Computed values

At the DFT (r2SCAN) level, carbon-doped t-HfO₂ (P42/nmc), anion-site dopant fraction 3.12%, compensating oxygen-vacancy fraction 3.12% of O sites (relaxed lattice, Hf₃₂C₂O₆₀ simulation cell) (remark: the same calculation in r2SCAN+rVV10 missed its lab check; the tetragonal cell is distorted, and is tetragonal only on average) shows a ⟨ε^S⟩, static relative permittivity of 38.6, a smallest principal static relative permittivity, strain-clamped of 21.8, an intermediate principal value of the clamped static dielectric tensor of 42.2 and a largest principal static dielectric constant at fixed strain of 51.8.
At the r²SCAN+rVV10 level, neodymium-doped HfO₂, monoclinic P21/c polymorph, 6.25% cation-site substitution, 1.56% of O sites vacant as compensation (in-plane cell vectors of the polar phase's (001) plane scaled by 0% biaxial strain, own orientation of lowest energy, one special quasi-random Hf₃₀Nd₂O₆₃ cell) (remark: not checked against measurements) shows a ⟨ε^S⟩, static relative permittivity of 17.7, a static ε_zz at fixed strain, z along the film normal, the long axis along z and the twofold axis normal to z of 15.2, an average high-frequency dielectric constant ε_∞ of 4.59, a smallest principal static relative permittivity, strain-clamped of 14.8, an intermediate principal value of the clamped static dielectric tensor of 18.9 and a largest principal static dielectric constant at fixed strain of 19.5.